DFT results

At the transition-state theory on HSE06-D3(BJ)//r²SCAN+rVV10 level, SiH2I2 adsorbed on methylated a-SiO2 (SiOCH model) with 2.8 Si-CH3 and 1.4 OH per nm² (in-plane cell area 1.45 nm², pressure of the gas 10 Pa) (remark: not checked against measurements; one patch of a glass that a learned potential made; the slab may have a lower form) shows a log10(θ) at adsorption-desorption equilibrium for the intact molecule, 250 °C, reactions ignored of -5.8. According to transition-state theory on rev-vdW-DF2//r²SCAN+rVV10, bis(cyclopentadienyl)dimethylhafnium adsorbed on a full inhibitor layer of acetylacetone (enol) (bound by Hacac + NH2* → C5H7O2* + NH3; 3.4 per nm²), less one molecule per cell, on amorphous Si3N4 with surface densities of 4.3 NH2 and 4.3 NH per nm² (in-plane cell area 1.16 nm², pressure of the gas 10 Pa) (remark: not checked against measurements; one patch of a glass that a learned potential made; the slab has a lower form; with estimated vibrations) has a log10(θ) at adsorption-desorption equilibrium for the intact molecule, 250 °C, reactions ignored of -8.0. At the transition-state theory on optB88-vdW//r²SCAN+rVV10 level, (1,3-cyclohexadiene)(p-cymene)ruthenium adsorbed on a full inhibitor layer of acetic acid (bound by AcOH → C2H3O2* + ½ H2; 7.6 per nm²), less one molecule per cell, on bare Ru(0001) slab (in-plane cell area 1.57 nm², pressure of the gas 10 Pa) (remark: not checked against measurements; with estimated vibrations) shows a log10(θ) at adsorption-desorption equilibrium for the intact molecule, 250 °C, reactions ignored of -8.9. According to transition-state theory on rev-vdW-DF2//r²SCAN+rVV10, H2 adsorbed on a full inhibitor layer of chlorotrimethylsilane (bound by SiMe3Cl + H* → SiC3H9* + HCl; 2.7 per nm²) on amorphous Al2O3 with 7.2×10¹⁴ OH/cm² (in-plane cell area 1.11 nm², pressure of the gas 10 Pa) (remark: r2SCAN+rVV10 missed its lab check on layers' densities and losses; one patch of a glass that a learned potential made; the slab has a lower form) has a log10(θ) at adsorption-desorption equilibrium for the intact molecule, 250 °C, reactions ignored of -8.9. At the transition-state theory on rev-vdW-DF2//r²SCAN+rVV10 level, tetrakis(ethylmethylamido)hafnium adsorbed on a full inhibitor layer of 3-hexyne (bound by hexyne → C6H9* + ½ H2; 3.4 per nm²) on bare W(110) (1.48 nm² cell, gas at 10 Pa) (remark: not checked against measurements; with estimated vibrations) shows a log10(θ) at adsorption-desorption equilibrium for the intact molecule, 250 °C, reactions ignored of -10.5.